DFT results

Crystal & Symmetry & measured & Functional & Real part of the complex refractive index at 589 nm with excitonic effects \\
\hline
wurtzite MgS & P63mc & MgS (Fm-3m): refractive index 2.271 (at 589 nm, 298 K) & G0W0+BSE & 2.097 \\